DFT results

ωB97X-D3(BJ) run on gaseous BF3, name: boron trifluoride finished: net atomic charge of boron in the Hirshfeld scheme = 0.43 e, charge on each fluorine atom by Hirshfeld partitioning = -0.14 e
PBEsol + dilute-defect thermodynamics run on Hf2Si (I4/mcm), Si on Hf's site (remark: not checked against measurements) finished: E_f,eff (low T, stoichiometric composition) = 2.58 eV
RPBE run on interstitial B at the Σ9 (221)[1-10] symmetric tilt grain boundary in fluorite CoSi2, one solute atom per 1.27 nm² (remark: not checked against measurements) finished: free-surface minus interface segregation energy per solute atom (Rice-Wang, negative = embrittling), with the most stable site on either fracture surface = -0.29 eV
r²SCAN run on amorphous phase of In-Ga-Zn-O with 1:1:4 cation stoichiometry, O atom (bonded to 1 In, 1 Ga and 2 Zn; 2.77 Å from the defect) at interstitial H (charge -1; as H on metal; nearest metals Zn at 1.6 Å, Zn at 1.8 Å, In at 2.9 Å, Zn at 3.0 Å and In at 3.3 Å) (remark: such values missed their lab check; a learned potential made the glass; usually not the lowest form at this charge) finished: ¹⁷O QCC (C_Q) = -2.61 MHz, electric field gradient asymmetry parameter = 0.68